First-principles data

We ran PBEsol on r2SCAN geometries on Ru-for-Pd substitution in amorphous Pd80Si20 (site-averaged) (remark: the same calculation in r2SCAN missed its lab check; a learned potential made the glass; the electronic state varies in some hops; other atoms move most in some hops; some hops don't start from their lowest state; some hops differ from the host atom's; only 2 sites gave a value; sites were chosen for an easy hop of the host's atom) and found that its activation energy of the vacancy hop relative to Pd's own (barrier difference less binding) is 0.12 eV.
When oxygen-site sulfur complexed with silicon-site gallium in α-quartz silica (charge -1, atom: O with 1 Si at 1.58 Å and 1 Ga at 1.82 Å, 1.8 Å from the defect) is calculated with r2SCAN, the Bader charge of O (ground state) is -1.50 e and the change in the Bader charge of O (from the perfect crystal) is 0.13 e.
When the reaction SiIN(C(CH3)(NCH3))(CH3)* → SiN(C(CH3)(NCH3))(CH3)* + I* on Si-terminated CoSi2(111) is calculated with rev-vdW-DF2 (remark: this method missed its lab check), the activation barrier from the adsorbed reactant is 0.70 eV.
We ran LC-ωPBE-D3(BJ)/SMD//B3LYP-D4 on the aqueous cleavage of the Si-N bond of SiF3-NHSiH3 (a cluster model of silicon nitride) by water (helped by acetic acid) (associative attack at 1 molar etchant, with 3 more water molecules included explicitly) (remark: this method missed its lab check; no saddle was found, so a constrained structure stands in for it) and found that its Gibbs energy of the first transition state relative to the separated reactants (Si-O forms, 25 °C) is 27.4 kJ/mol and its Gibbs energy of the fourth transition state relative to the separated reactants (Si-N breaks, 25 °C) is -0.4 kJ/mol.
We ran r2SCAN on B on Si's site next to interstitial O in diamond cubic Si (Fd-3m) (charge -1, C1 but nearly Cs symmetry, local vibrational mode: the 5th highest of 5) and found that its isotope shift of the harmonic wavenumber (¹⁰B in place of ¹¹B at the defect's B) is 23.1 cm-1.
When SiH2OC(CH3)(CHC(CH3)(O))(a) → SiHOC(CH3)(CHC(CH3)(O))(a) + H(a) on molybdenum(321) is calculated with harmonic transition-state theory on r2SCAN+rVV10//rev-vdW-DF2 (remark: the same calculation in rev-vdW-DF2 missed its lab check on barriers), the log10 of the forward rate constant in s⁻¹ (200 °C) is 12.0, the log10 of the forward rate constant in s⁻¹ (300 °C) is 12.3, the log10 of the forward rate constant in s⁻¹ (400 °C) is 12.5 and the log10 of the backward rate constant in s⁻¹ (300 °C, per site at unit coverages) is 6.8.
When the reaction [C6H6N]* + HfCl4 → Cl* + [C6H6N]HfCl3 at a full inhibitor layer of aniline (bound by aniline + OH* → C6H6N* + H2O; 4.3 per nm²), less one molecule per cell, on OH-terminated amorphous InGaZnO4 (6.9 OH nm⁻²) (10 Pa gas pressure, 1.16 nm² cell) is calculated with transition-state theory on r2SCAN+rVV10 (remark: not checked against measurements; from a constrained structure, not a true saddle; one patch of a glass that a learned potential made; the slab has a lower form; with estimated vibrations), the Arrhenius activation energy of the reaction from the adsorbed state (250 °C) is 0.85 eV, the log10 of the prefactor of the reaction from the adsorbed state in s⁻¹ (250 °C) is 13.1, the log10 of the rate constant of the reaction from the adsorbed state in s⁻¹ (250 °C) is 4.9, the log10 of the reverse rate constant in s⁻¹ (250 °C) is 11.3 and the log10 of the reaction probability per collision (250 °C) is -3.5.
We ran r2SCAN+rVV10 on interstitial silicon in 2H-molybdenum diselenide (P63/mmc) and found that its distance from the Si atom to its nearest neighbour, Se (charge -2) is 2.10 Å.
We ran PBE0-D3(BJ)//ωB97X-D3(BJ) on the gas-phase dissociative ionization e⁻ + Ir(MeCp) → Ir⁺ + MeCp + 2 e⁻ (remark: not checked against measurements; includes a large, rough spin-orbit shift; a ground state's spin is unsure) and found that its thermochemical threshold energy at 0 K is 11.70 eV.
When the gas-phase reaction Co2Cl4 → 2 CoCl2 is calculated with r2SCAN+rVV10//PBE0-D3(BJ) (remark: not checked against measurements; a ground state's spin is unsure), the dissociation enthalpy at 298 K is 130.1 kJ/mol.
We ran ωB97M-V/C-PCM//B3LYP-D4 on the hydrolysis in liquid water of the Si–C linkage of a SiF3-CH3 cluster representing a low-dielectric-constant organosilicate (associative mechanism in pure water, 3 extra explicit H2O, alternative to the lowest-energy path found) (remark: this method missed its lab check) and found that its Gibbs energy barrier at 25 °C (largest rise from the reactants or any minimum reached first) is 159.9 kJ/mol.
When a C atom (bonded to 3 H, and to Al and 2 Ru of the surface) of intact adsorbed CH3 on clean RuAl(110) (adsorbed at a surface density of 1.00 × 10¹⁴ per cm²) is calculated with RPBE ΔSCF on r2SCAN+rVV10 geometries (remark: its lab check passed, but had no case like this), the core-level C 1s binding energy (from the Fermi level, calibrated to one measured line) is 284.14 eV.
When gaseous AlH2(nPr) (name: dihydrido(propyl)aluminium) is calculated with ωB97M-V//ωB97X-D3(BJ), the Al 3p share of the extra electron's orbital in the relaxed anion is 74 %, the Al 3s share of the extra electron's orbital in the relaxed anion is 11 %, the H 1s share of the extra electron's orbital in the relaxed anion is 6 %, the share of the extra electron's orbital in the relaxed anion that lies outside the free atoms' occupied shells is 6 % and the root-mean-square radius of the extra electron's orbital in the relaxed anion is 2.3 Å.
When indium-doped germanium (Fd-3m) with a substitutional dopant concentration of 6.8×10²⁰ cm⁻³ (1.56 at.%) (neutral dopants on a regular lattice, r2SCAN cell of the dopant-free crystal, SOC off, L valley used for the CBM) is calculated with HSE06 on r2SCAN geometries (remark: not checked against measurements), the dopant scattering potential for holes (rms matrix element times cell volume, between states 0.55 Å⁻¹ apart and 0.38 eV from the band edge) is 95 eV Å³.
We ran transition-state theory on rev-vdW-DF2//r2SCAN+rVV10 on the reaction Ru(chd)(CO)3 → Ru(chd)(CO)2* + CO* (Ru(chd)(CO)3 = tricarbonyl(1,3-cyclohexadiene)ruthenium) on clean tungsten (110) surface (10 Pa gas pressure, 1.13 nm² cell) (remark: this method missed its lab check on sticking probabilities) and found that its Arrhenius activation energy of the reaction from the adsorbed state (250 °C) is 0.42 eV, its log10 of the rate constant of the reaction from the adsorbed state in s⁻¹ (250 °C) is 9.2, its log10 of the reverse rate constant in s⁻¹ (250 °C) is 6.8 and its log10 of the forward rate per site in s⁻¹, ignoring the reverse reaction (250 °C) is 4.2.
When gallium-site gold in gallium arsenide (defects of charge -2 at 1 × 10²⁰ cm⁻³, no scattering by free electrons or holes) is calculated with PBEsol (partly with r2SCAN force constants) + T-matrix and Boltzmann transport (remark: the same calculation in r2SCAN missed its lab check on dopants that give free carriers; the defect's scattering is probably a little low; from a small supercell, whose images affect the defect strongly), the mean phonon-defect scattering rate from the force-constant change alone (0.5 THz) is 0.029 ns⁻¹, the mean phonon-defect scattering rate from the force-constant change alone (1 THz) is 0.87 ns⁻¹, the mean phonon-defect scattering rate from the force-constant change alone (1.5 THz) is 81 ns⁻¹, the mean phonon-defect scattering rate from the force-constant change alone (2 THz) is 51 ns⁻¹, the mean phonon-defect scattering rate from the force-constant change alone (3 THz) is 54 ns⁻¹ and the mean phonon-defect scattering rate from the force-constant change alone (4 THz) is 4.3 ns⁻¹.
When the aqueous conversion of [Bi(NH3)(H2O)7]³⁺ (dodecahedral, singlet) to [Bi(NH3)(H2O)6]³⁺ (pentagonal bipyramidal, singlet) (reaction balanced with liquid water) is calculated with PBE0-D3(BJ)/SMD//B3LYP-D4 with no outer waters (remark: not checked against measurements), the standard Gibbs energy change at 25 °C is 5.2 kJ/mol.
When the reaction C5H13O2Si* + H* → C3H8 + C2H6O2Si* at a full inhibitor layer of trimethoxy(propyl)silane (bound by Si(nPr)(OMe)3 + H* → SiC5H13O2* + CH4O; 1.8 per nm²) on TiN(111) ending in a complete oxygen layer at the would-be nitrogen sites, with every third O atom bonded to H (1.62 nm² of surface per supercell) is calculated with transition-state theory on r2SCAN+rVV10 (remark: this method missed its lab check on layers' densities and losses; a higher saddle may lie on the way), the log10 of the net rate per site in s⁻¹, ignoring competing reactions (150 °C) is -8.3, the log10 of the net rate per site in s⁻¹, ignoring competing reactions (250 °C) is -4.1, the log10 of the net rate per site in s⁻¹, ignoring competing reactions (350 °C) is -1.3 and the log10 of the net rate per site in s⁻¹, ignoring competing reactions (450 °C) is 0.7.
When polar orthorhombic (Pca21) ZrO2 with Sc on 6.25% of the cation sites and compensating vacancies on 1.56% of the O sites (film orientation (001), +1% biaxial strain, Zr30Sc2O63 simulation cell, one quasi-random structure) is calculated with r2SCAN (remark: not checked against measurements), the lattice constant a is 5.329 Å, the lattice constant b is 5.121 Å and the lattice constant c is 5.078 Å.
When an N atom (bonded to 2 H and C, and to Al of the surface) of intact adsorbed MeNH2 on bare NiAl(110) (coverage 1.08 per nm²) is calculated with PBEsol ΔSCF on r2SCAN+rVV10 geometries (remark: not checked against measurements), the core-level N 1s binding-energy shift (relative to N bonded to 2 H and C in gaseous MeNH2, after adding the adsorbate-free surface's work function) is -0.01 eV.
We ran r2SCAN+rVV10 on a freestanding (10-10)-oriented α-Al2O3 (corundum structure, R-3c) film 8 cation layers thick (indexed on a 4.8 × 4.8 × 13.0 Å cell, 2×1 cell, bare, doped with 1 Y for Al per 123 Å² cell, dopants in the outermost cation layer) (remark: not checked against measurements) and found that its mean effective coordination number of Y is 3.5, its mean bond length of Y is 2.141 Å, its mean Bader charge of Y is 2.21 e and its mean change in the bond vectors far from the dopants is 0.01 Å.
When thermal ALD of TiSi2 on Si-terminated C54-TiSi2(111) from Ti(N(CH3)2)2Cl2, then SiH3CH3 (doses: 10 Pa for 2 s then 100 Pa for 10 s, with 5 s purges) is calculated with a mean-field microkinetic model on rev-vdW-DF2 (worse than guessing on published processes) (remark: this model missed its lab check; growth from the precursor alone may be false; the model has no sink for the precursor's carbon, so any that stays limits growth; saturation is unsure, as dense layers rebuild the surface; no growth of TiSi2, with solid C favoured; that may be false, as this functional puts deposition too far uphill), the net Si growth per cycle (100 °C) is 0.00 atoms/nm², the net Ti growth per cycle (100 °C) is 0.00 atoms/nm², the net Si growth per cycle (200 °C) is 0.00 atoms/nm² and the net Ti growth per cycle (200 °C) is 0.00 atoms/nm².
When interstitial hydrogen complexed with a vacant nitrogen site in h-boron nitride (at the experimental lattice constant, q = 0, point group Cs) is calculated with r2SCAN, the bond length H-B (at the defect) is 1.179 Å and the net spin moment is 0 μB.
We ran ωB97M-V//ωB97X-D3(BJ) on the gas-phase dissociation InCpMe⁻ (rearranged) → InCp + CH3⁻ (remark: not checked against measurements) and found that its dissociation energy at 0 K is 1.97 eV.